ordered PbS0.2Te0.8 in R-3m; DFT (r2SCAN); hole effective mass (harmonic mean over directions): 0.142 m₀
C8H8N2O2 in C2/c, P = 3 GPa; r2SCAN+D3(BJ) (remark: doubtful); hole effective mass (harmonic mean over directions): 2.533 m₀
LiLuRhSb in F-43m; DFT (LDA); hole effective mass (harmonic mean over directions): 0.263 m₀
Mg2BeS2Te in Cmc21; DFT-PBEsol; hole effective mass (harmonic mean over directions): 0.592 m₀